crystal, space group, system, functional, density of states within about 0.4 eV of the Fermi level [states/eV per atom]
Y₂PdAu₃Ga₄, P4̄m2, -, optB88-vdW, 0.479
Nb₆WMo₅, Immm, -, DFT-r2SCAN, 0.669
Au₇Cd₃, C2/m, -, DFT-PBEsol, 0.285
rock-salt ScS, Fm-3m, "La substituting for Sc, 1 in 16", r2SCAN+D3(BJ)-ATM, 0.544